First-principles data

Formula  Symmetry  Case  Theory  Atomic volume [A^3/atom]
tetragonal VAg₈  I4/mmm, tetragonal  spins ferromagnetic  BEEF-vdW  18